Simulation summary

Within GGA-PBEsol, ZnSiO3 in Imm2, #44 (+2.4% uniaxial strain along [100]) is found to have a harmonic average of the effective mass of holes over crystal directions of 0.974 m₀, a strain energy per atom of 5.836 meV per atom and a σ_uniaxial (tensile > 0) of 9.005 GPa.
Within r²SCAN, TaNbO5 in Pm, #6 (+2% uniaxial strain along [001], other dimensions held) is found to have a theoretical band gap of 2.51 eV.
Within r²SCAN, Cd5PbTe6 in C2/m, #12 is found to have a calculated density of 7.294 g/cm3, a mean nearest-neighbour distance of 3.037 Å, a lattice parameter a of 22.59 Å, a cell length b of 4.353 Å, a unit-cell parameter c of 7.530 Å and a conventional unit cell angle β of 109.3 deg.
Within PBE+D3(BJ), TaWSSe3 in P3m1 (+2.25% biaxial strain in the (0001) plane, other dimensions held) is found to have a mean nearest-neighbour distance of 2.540 Å, a shortest bond length from W to its first coordination sphere of 2.453 Å and a maximum distance from W to its first-shell neighbors of 2.567 Å.